| Formula | Symmetry | Theory | Harmonic mean of the directional hole effective masses [m₀] |
|---|---|---|---|
| ordered In0.2Ga0.4Al0.4As | R3m | DFT (PBEsol) | 0.117 |
| ordered Hf0.5Zr0.5S2 | P2/m | GLLB-SC | 0.715 |
| Cs2MnH3F3 | Fmm2 | DFT (PBEsol) | 2.703 |
| Zn3GaBN4 | Cc | DFT-LDA | 0.963 |